Simulation summary

* α-quartz silica, (N_O + H_i) complex, charge -1, spin 1/2, about C1 symmetry, nucleus: O with 2 Si at 1.60 to 1.69 Å, 2.87 Å from the atom with the most spin: PBEsol on HSE06 geometries (remark: this charge is never the stable one) ¹⁷O hyperfine coupling (A_xx + A_yy + A_zz)/3 -113 MHz, axial component of the ¹⁷O hyperfine tensor, (A∥ − A_iso)/2 -11.0 MHz, electric quadrupole interaction constant eQV_zz/h of O-17 -4.40 MHz, net unpaired spin inside the atomic Voronoi polyhedron 0.090 electrons
* IGZO (InGaZnO4) (space group P2/m, #10), V_In defect, Ga and Zn ordered in rows, charge 0, spin 1/2, on the In site with 6 O at a mean 2.19 Å, about C1 symmetry, nucleus: O with 1 O at 1.31 Å, 1 Zn at 2.22 Å and 1 In at 2.39 Å, 1.31 Å from the atom with the most spin: r²SCAN on HSE06 geometries (remark: the state is in doubt; in a test radical the isotropic part was over 25% off the all-electron value) ¹⁷O hyperfine coupling (A_xx + A_yy + A_zz)/3 -68.1 MHz, axial component of the ¹⁷O hyperfine tensor, (A∥ − A_iso)/2 -80.2 MHz